* the gas-phase reaction GeH3(OtBu) → GeH3(OH) + Me2C=CH2: PBE0-D3(BJ) (remark: not checked against measurements) reaction enthalpy at 298 K 63.2 kJ/mol, reaction entropy at 298 K and 1 bar 175 J/(mol K)
* gas-phase reaction AlH2(OEt) → AlH3 + MeCHO: CCSD(T)//PBE0-D3(BJ) (remark: not checked against measurements) reaction enthalpy at 298 K 201.3 kJ/mol
* bimolecular gas-phase exchange WCl₆ + Si₂H₆ → WHCl₅ + SiH₃SiH₂Cl: ωB97M-V//ωB97X-D3(BJ) (remark: not checked against measurements) reaction enthalpy at 298 K -18.7 kJ/mol, Gibbs energy of reaction at 100 °C and 1 bar -36.7 kJ/mol, Gibbs energy of reaction at 200 °C and 1 bar -41.4 kJ/mol, Gibbs energy of reaction at 300 °C and 1 bar -46.0 kJ/mol, Gibbs energy of reaction at 400 °C and 1 bar -50.6 kJ/mol
* gas-phase reaction Ta(CH3)3Cl2 → Ta(CH3)3Cl + Cl: optB88-vdW//PBE0-D3(BJ) (remark: not checked against measurements) reaction enthalpy at 298 K 431.2 kJ/mol
* gas-phase insertion pathway from MoO₂I₂ + SiH₂ to MoO₂(SiH₂I)I: ωB97M-V//ωB97X-D3(BJ) (remark: this method missed its lab check on transition metals' reaction enthalpies; a species has a lower, rearranged form; the bond is only partly broken in the product) reaction enthalpy at 298 K -189.9 kJ/mol, Gibbs energy of reaction at 100 °C and 1 bar -130.6 kJ/mol, Gibbs energy of reaction at 200 °C and 1 bar -114.3 kJ/mol, Gibbs energy of reaction at 300 °C and 1 bar -98.2 kJ/mol, Gibbs energy of reaction at 400 °C and 1 bar -82.2 kJ/mol
* gas-phase reaction Hf(CH3)2Cp2 → Hf(CH3)Cp2 + CH3: rev-vdW-DF2//PBE0-D3(BJ) (remark: not checked against measurements) reaction enthalpy at 298 K 279.1 kJ/mol
* the gas-phase reaction Si(CH3)2(N(CH3)2)2 + SiH3OH → Si(CH3)2(OSiH3)(N(CH3)2) + HN(CH3)2, second reactant: a molecular model of a lone silanol, in its smallest model; surface modeled: silica: r²SCAN-D4//ωB97X-D3(BJ) (remark: not checked against measurements) reaction enthalpy at 298 K -68.3 kJ/mol
* gas-phase reaction V(OEt)4 + H2O → V(OH)(OEt)3 + EtOH: r²SCAN-D4//PBE0-D3(BJ) (remark: not checked against measurements) reaction enthalpy at 298 K 15.1 kJ/mol